{"formula": "NbMoS4", "sg": "Cm", "xc": "r2SCAN+rVV10", "average distance from the S site to its 3 nearest neighbors [angstrom]": 2.437}
{"formula": "Nb2 S8 Ti1 V1", "sg": "C2/m", "xc": "DFT (PBEsol)", "average distance from the S site to its 3 nearest neighbors [angstrom]": 2.396}